First-principles data

Within TPSS, cubic MgSn₂TeO₆ in Fm-3m is found to have an electron band mass of 0.49 m_0. Within AM05, tetragonal lead zirconium titanium oxide Pb₂ZrTiO₆ in P4mm ((110) biaxial strain, ε = +2.4%) (remark: doubtful) is found to have an electron band mass of 0.73 m_0. monoclinic GaAl₂BAs₄ in Cm (ε_[100] = +1.6%, uniaxial) was studied in DFT-PBEsol (remark: doubtful: the gap is so narrow that the bands may be inverted), where its electron band mass equals 0.18 m_0. rhombohedral SnGeSeTe in R3m (strained +1.12% in shear between [0001] and [1-100]) was studied in DFT-PBEsol, where its electron band mass equals 0.28 m_0. rhombohedral strontium scandium titanium oxide SrSc₂TiO₆ in R3 was studied in DFT-PBE (remark: doubtful), where its electron band mass equals 4.72 m_0. Within DFT-PBE, monoclinic lead aluminum oxide PbAl₂O₄ in Cc (constrained to the PbGa₂O₄ lattice) (remark: doubtful) is found to have an electron band mass of 0.88 m_0. monoclinic CuAlCl₂Br₂ in Cm (ε_[010] = -2%, uniaxial) was studied in DFT (LDA) (remark: doubtful), where its electron band mass equals 0.35 m_0. Within DFT-PBEsol, monoclinic zinc tin sulfide Zn₄SnS₆ in Cc is found to have an electron band mass of 0.26 m_0. cubic SnSiO₄ in F-43m was studied in DFT-r2SCAN, where its electron band mass equals 0.50 m_0. Within DFT-r2SCAN, γ-Si₃N₄ in Fd-3m ((001) biaxial strain, ε = -0.75%) is found to have an electron band mass of 0.38 m_0. In the lab, Si3N4 (amorphous) shows an electron mass of 0.5 m_e (film, approximate value). Within DFT-PBEsol, orthorhombic barium indium oxide Ba₂In₂O₅ in Ima2 (ε_[100] = -1%, uniaxial) is found to have an electron band mass of 0.26 m_0. monoclinic LiAsP₃O₁₀H in C2 was studied in DFT-PBEsol, where its electron band mass equals 0.85 m_0. LuF3 in P-3m1 (+1.2% biaxial strain in the (0001) plane) was studied in DFT-PBE, where its electron band mass equals 0.52 m_0. tetragonal aluminum niobium oxide AlNbO₄ in P-4m2 was studied in DFT-r2SCAN (remark: doubtful), where its electron band mass equals 0.77 m_0. rhombohedral gallium aluminum oxide GaAlO₃ in R3m ((0001) biaxial strain, ε = -2%) was studied in TPSS, where its electron band mass equals 0.34 m_0. Within DFT-PBEsol, orthorhombic gallium aluminum arsenide Ga₂AlAs₃ in Imm2 (ε_[010] = +0.8%, uniaxial) is found to have an electron band mass of 0.04 m_0.